| crystal | space group | case | functional | remark | result |
|---|---|---|---|---|---|
| electron-impact fragmentation of SiCl(NH₂)₂ gas into the cation Si(NH₂)₂⁺ and the atomic anion Cl⁻ | - | - | PBE0-D3(BJ)//ωB97X-D3(BJ) | not checked against measurements | thermodynamic threshold (T = 0 K) 7.48 eV |
| the Os2Al3-type Ru2Al3(110) / 7 atomic planes of Ta-terminated rock-salt TaN(111) / Os2Al3-type Ru2Al3(110) junction | - | listed from the bottom up, matched at 4:15:4 surface cells, strained by up to 3.2%, each crystal's close-packed rows turned from the last one's by 11° then 11° | LAK + Landauer transport | the same calculation in r2SCAN missed its lab check on sharp joins of pure metals; an idealized interface | area-normalized resistance 4.84 fΩ m²; R̄ 71.1 %; ballistic Landauer conductance per unit area 0.1470 ×10¹⁵ S/m² |
| one Ru atom on a free-standing 1H-MoS₂ sheet missing one complete MoS_6 trigonal prism | - | at its deepest site | r2SCAN+rVV10 | - | normal distance to the central plane of the 2D layer 0.29 Å; Bader partial charge of ruthenium -0.12 e; atomic moment of ruthenium by Hirshfeld analysis 1.04 Bohr magnetons; N↑ − N↓ 0 Bohr magnetons; closest Ru–S distance 2.26 Å; closest Ru–Mo distance 2.62 Å |
| free pair of neutral nitrogen and rhodium atoms | - | lowest electronic state found, spin-unrestricted | scalar-relativistic r2SCAN | - | difference between the numbers of majority- and minority-spin electrons at 0.15 Å 2; difference between the numbers of majority- and minority-spin electrons at 0.2 Å 2; difference between the numbers of majority- and minority-spin electrons at 0.25 Å 2; difference between the numbers of majority- and minority-spin electrons at 0.3 Å 2; difference between the numbers of majority- and minority-spin electrons at 0.35 Å 2; difference between the numbers of majority- and minority-spin electrons at 0.4 Å 2 |
| amorphous InGaZnO4 of low density (5.24 g/cm³) | - | O atom (bonded to 3 In and 1 Zn; 3.05 Å from the defect) at interstitial H (charge -1; as a hydroxyl; nearest metals Ga at 2.4 Å, Zn at 2.5 Å, Ga at 2.6 Å, Zn at 2.6 Å and Zn at 3.0 Å) | LAK on r2SCAN geometries | such values missed their lab check; a learned potential made the glass; metals trap two of the electrons, and in HSE06 such forms are almost never as stable as charge +1; includes a lasting rearrangement of the glass | C_Q (e²qQ/h) of ¹⁷O 1.63 MHz |
| reaction cyclo[CH(Si)CHCHCHCH]* → (Cp)* + Si* on Si-terminated PtSi(011) (axes b < a < c) | - | - | harmonic transition-state theory on rev-vdW-DF2 | this method missed its lab check on barriers | log₁₀ of the forward rate constant kf (s⁻¹) at 200 °C 6.3; log₁₀ of the forward rate constant kf (s⁻¹) at 300 °C 7.7; log₁₀ of the forward rate constant kf (s⁻¹) at 400 °C 8.6; log10 of the reverse rate coefficient in s⁻¹ per surface site at 300 °C, for unit coverages of the reacting species 9.6 |
| bare Mo(110) | - | MoCl5 adsorbed on a full inhibitor layer of benzenethiol (bound by PhSH → C6H5* + S* + ½ H2; 2.0 per nm²), 1.54 nm² cell, gas at 10 Pa | transition-state theory on rev-vdW-DF2//r2SCAN+rVV10 | not checked against measurements; with estimated vibrations | log10 of the equilibrium site occupancy (fraction of sites) by the intact molecule at 400 °C, neglecting reactions 0.0 |
| free pair of neutral antimony and hafnium atoms | - | lowest electronic state found, the interaction energy over the bare nuclei's repulsion | scalar-relativistic r2SCAN | not checked against measurements | screening function at an interatomic distance of 0.9 Å 0.00750; screening function at an interatomic distance of 1 Å 0.00531 |
| bare Co(0001) slab | - | P atom (in PH2; bonded to 2 H, and to 3 Co of the surface) of reacted PH3 (split into PH2 (on Co) and H (on Co)), coverage 1.19 per nm² | r2SCAN on r2SCAN+rVV10 geometries | other products may be lower | atoms-in-molecules (AIM) charge on P in the ground state 0.43 e; Bader charge on core-ionised P, counting the hole's positive charge -0.30 e; number of electrons gained by the adsorbate on core-hole formation from Bader analysis, which overestimates the charge transfer 1.04 |
| SiCl₂SiCl₃ adsorbate on the Ni/Si-terminated NiSi(111) facet | - | - | r2SCAN+rVV10//rev-vdW-DF2 | the same calculation in rev-vdW-DF2 missed its lab check | formation energy E_f with respect to gaseous HCl, SiH₄ and H₂ -5.53 eV |
| amorphous Al2O3 with 7.2 F per nm² | - | surface Al atom (bonded to 4 O; 2.9 Å below the surface's top heavy atom; one of 2 alike) | r2SCAN ΔSCF on r2SCAN+rVV10 geometries | its lab check passed, but had no case like this; one small patch, and a learned potential made the glass; the surface is metastable, as it has a lower form | ΔBE(Al 2p3/2) vs. the substrate peak -0.65 eV; ΔBE_initial(Al 2p3/2) vs. substrate peak -0.84 eV; core-hole screening contribution to the Al 2p3/2 BE shift relative to the substrate signal 0.19 eV |
| hydroxylated monoclinic HfO2(-111), with 2.3 terminal OH and 2.3 bridging OH per nm² | - | reaction O-H* + Ir(acac)3 → O-Ir(acac)2* + Hacac (first ligand exchange), 1.31 nm² cell | r2SCAN+rVV10 | not checked against measurements | E_des (product) 1.99 eV |
| Ca and Ta co-doped wurtzite GaN (4.17% and 2.08% of cation sites, respectively) | - | stress-free, one quasi-random Ga45Ca2TaN48 cell | PBEsol | not checked against measurements | open-circuit LA velocity along c, vL^D 7.53 km/s |
| a-TiO₂ with a surface OH coverage of 4.1 per nm² | - | reaction O-[C4H12NSi]* + HfCl4 → O-HfCl3* + [C4H12NSi]Cl* at a full inhibitor layer of bis(dimethylamino)dimethylsilane (bound by SiMe2(NMe2)2 + H* → SiC4H12N* + C2H7N; 2.0 per nm²), less one molecule per cell,, 1.46 nm² cell | r2SCAN+rVV10 | not checked against measurements; one patch of a glass that a learned potential made | reaction energy from the separated reactants to the adsorbed products -0.85 eV |
| BF3 adsorbed on Si(111), with one H on each top Si atom | - | coverage 0.87 per nm², intact | r2SCAN+rVV10 | - | energy cost of deforming the surface to its adsorbed geometry 0.01 eV; adsorbate deformation energy 0.00 eV; interaction energy between the deformed adsorbate and the deformed surface -0.18 eV; non-local van der Waals contribution to the adsorption energy -0.11 eV; change in zero-point energy upon adsorption 0.01 eV; highest normal-mode wavenumber of the adsorbate in the harmonic approximation 1452 cm-1 |
| substitutional B at the Ti site 1.0 Å below the Si-terminated C54-TiSi₂(111) surface | - | axes a < b < c, B relaxes off the site | rev-vdW-DF2 | this method missed its lab check on pure metals; the clean surface is partly reconstructed; a host atom moved far off its site; reference state: metastable, as the impurity lies lower away from the site | solute segregation energy (zero at the corresponding site 4.7 Å deep, negative where this site is more stable) -1.76 eV |
| aqueous cleavage of the Si-N bond of Si(NH2)-NH at a corner of the cage Si4(NH)6, whose other corners bear H (a cluster model of silicon nitride) by acid hydrolysis with H3O⁺ | - | 3 further explicit waters, etchant at 1 mol/L, associative path | LC-ωPBE-D3(BJ)/SMD//B3LYP-D4 | this method missed its lab check | ΔGRC relative to isolated reactants (T = 25 °C) -26.5 kJ mol⁻¹; G_rel of the 1st TS (forming Si–O bond, 25 °C, zero at separated reactants) -7.2 kJ mol⁻¹; G_rel of the intermediate (adduct, 25 °C, separated reactants as reference) -21.4 kJ mol⁻¹; Gibbs free energy of TS2 (Si–N bond cleavage) relative to the separated reactants at 25 °C -14.1 kJ mol⁻¹; relative free energy of the product complex (PC) at 25 °C, with the sum of the isolated reactants set to zero -149.3 kJ mol⁻¹ |
| reaction Al(CH3)3* → Al(CH3)2* + CH3* on Al/Ni-terminated NiAl(110) precovered with 3.7 (Cp) per nm² | - | 1.64 nm² cell | optB88-vdW//rev-vdW-DF2 | the same calculation in rev-vdW-DF2 missed its lab check on clean surfaces' barriers; the barrier may be too high, as the path starts above the reactants' lowest state; the saddle has no imaginary mode on a rigid slab; the saddle is mainly another motion than the bond's breaking; it binds differently on the clean surface; the clean surface's cell may differ in width | ΔEa,app (covered − clean), with gas-phase reference states 1.09 eV |
| the Al vacancy on Al/Sc-terminated C15 Al2Sc(110) | - | ideal cut, lowest-energy termination | r2SCAN | not checked against measurements; its lowest form is Al vacancy plus Al on Sc's site plus Sc on Al's site; uses lower magnetic states in which it wasn't relaxed; this ideal face wouldn't be stable in equilibrium | Vineyard attempt frequency along [1̄10] 4.7 THz; magnitude of the imaginary frequency at the saddle point, along [1̄10] 3.8 THz |
| iridium | Fm3̄m | in tension along [211], other stresses relaxed | r2SCAN | past the first instability in r2SCAN | length of the most stretched Ir–Ir bond at 7.5% tensile strain 2.863 Å; length of the most stretched Ir–Ir bond at 10% tensile strain 2.913 Å; length of the most stretched Ir–Ir bond at 12.5% tensile strain 2.962 Å; length of the most stretched Ir–Ir bond at 15% tensile strain 3.012 Å; length of the most stretched Ir–Ir bond at 17.5% tensile strain 3.063 Å |
| CH3C(CH)(CH2)NH2 adsorbed on Mo/N-terminated β-Mo2N(001) | - | - | rev-vdW-DF2 | - | net Bader charge of the adsorbate -0.95 e; adsorbate-induced work function change, one adsorbate per 1.08 nm² -0.38 eV; upper end of the adsorbate's harmonic vibrational spectrum 3384 cm-1 |
| arsenic diffusion in bulk face-centered cubic copper | - | - | RPBE | the same calculation in r2SCAN missed its lab check | substitutional arsenic energy relative to the most stable arsenic state there 0.00 eV; substitutional arsenic–copper vacancy pair energy relative to the most stable arsenic state there 0.75 eV |
| an O vacancy in amorphous In-Zn oxide (In:Zn = 1:1) | - | Fermi level at the conduction band minimum, against ½O2 | HSE06 (relaxed in HSE06) | a learned potential made the glass; not checked against measurements | SD of E_form over sites (charge state +2) 0.65 eV |
| Ru(0001) (clean surface) | - | reaction RuCp2 → C10H9Ru* + H* (by C-H scission; RuCp2 = bis(cyclopentadienyl)ruthenium) at a full inhibitor layer of ethanol (bound by EtOH → C2H5O* + ½ H2; 5.7 per nm²), 1.57 nm² cell, gas at 10 Pa | transition-state theory on optB88-vdW//r2SCAN+rVV10 | not checked against measurements; an unconfirmed saddle; the inhibitors move aside, over an unknown barrier; with estimated vibrations | log kb (base 10, backward reaction, s⁻¹) at 250 °C 7.9; log10 of the reaction probability per surface collision at 250 °C -11.2 |
| clean RuAl(110) surface | - | surface Ru atom (bonded to 6 Al and 4 Ru, and to Cl of the adsorbate; 0.1 Å above the adsorbate-free surface's top heavy atom; one of 4 alike) beside reacted Cl2 (split into 2 × Cl (on Al and Ru)), coverage 1.00 per nm² | RPBE ΔSCF on r2SCAN+rVV10 geometries | its lab check passed, but had no case like this; other products may be lower | ΔBE(Ru 3d5/2) vs. the substrate peak -0.02 eV |
| amorphous In-Ga-Zn oxide (In:Ga:Zn = 3:1:1) | - | Zn atom (neighbours O at 1.88, 1.96 and 1.97 Å; H at 1.68 Å; nearest metal Zn at 2.88 Å; 1.68 Å from the defect) at an O vacancy holding two H (charge 0; as two H on metals; the missing O was bonded to 3 In; nearest metals In at 2.0 Å, In at 2.2 Å, In at 2.5 Å, Zn at 2.6 Å and In at 3.6 Å) | r2SCAN ΔSCF | not checked against measurements; a learned potential made the glass | Zn 2p core-level shift (CLS) from the mean Zn binding energy in the pristine film -0.21 eV |
| 4H-silicon carbide | P6₃mc | Si self-interstitial, 4H polytype, charge -1, spin 1/2, about C1 symmetry, nucleus: Si with 4 C at 1.83 to 1.90 Å, 2.76 Å from the atom with the most spin | HSE06 | this charge is never the stable one; the isotropic part lacks core polarization | eigenvalue of A(²⁹Si) closest to zero -19.5 MHz; median-magnitude eigenvalue of A(²⁹Si) -19.6 MHz; largest-magnitude principal value of the ²⁹Si hyperfine tensor -24.0 MHz |
| gaseous MoO2Cl | - | 10 Pa in 100 Pa of N2 | unimolecular rate theory on ωB97M(2)//PBE0-D3(BJ) | the same calculation in ωB97M-V missed its lab check on main-group rates | log10(k_max / s⁻¹) for total one-step unimolecular decomposition at 100 °C, with k_max an upper bound -48.9; log10(k_max / s⁻¹) for total one-step unimolecular decomposition at 200 °C, with k_max an upper bound -35.9; log10(k_max / s⁻¹) for total one-step unimolecular decomposition at 300 °C, with k_max an upper bound -27.5; log10(k_max / s⁻¹) for total one-step unimolecular decomposition at 400 °C, with k_max an upper bound -21.6 |
| amorphous form of AlF₃ | - | ligand transfer F* + Hhfac → hfac* + HF, which hands hfac to a top Al atom (originally bonded to 5 F), 1.39 nm² cell | RPBE//r2SCAN+rVV10 | r2SCAN+rVV10 missed its lab check on barriers; a higher saddle may lie on the way; a lower path may exist; one site of one small amorphous model; the barrier may be largely the molecule's release from another site; the product has a lower form | effective activation energy Ea,eff (largest uphill climb from any state to a later one, desorption included) 1.71 eV |
| Al | Fm-3m | open step along [11-2] on the (111) surface, unreconstructed, one layer high, from the vicinal (465) surface with terraces 14.2 Å wide, for the Al atom with 6 neighbours within 3.41 Å | PBEsol | - | z − z_bulk (z along the outward normal of the vicinal surface) -0.10 Å; average relative bond-length change Δd/d_bulk -2.5 % |
| reaction Al(N(CH3)2)(dmap)* → Al(N(CH3)2)* + dmap* on Al-terminated θ-CuAl2(001) | - | dmap: 1-dimethylamino-2-propoxide | RPBE//rev-vdW-DF2 | - | activation energy (Ea) relative to the adsorbed reactant state 1.48 eV |
| hexagonal SiC (4H, P6₃mc) with 3.0×10²¹ Sn atoms/cm³ occupying 6.25% of the Si positions | - | periodic array of neutral dopants, site beside 4 C (hexagonal), at the undoped r2SCAN lattice, site symmetry 3m, no spin-orbit coupling | TASK on r2SCAN geometries | not checked against measurements; another form is close in energy, and other methods may prefer it | folding-corrected conduction band slope dE/dk relative to the undoped band's, at the energy one electron per dopant would fill up to 0.94; unfolded CB spectral weight at EF assuming 1 e⁻ per dopant 93 %; Sn character of the CB (at EF for 1 e⁻ per dopant) 3.9 %; replaced-atom character of the undoped conduction band at the energy corresponding to a filling of one electron per dopant 4.6 % |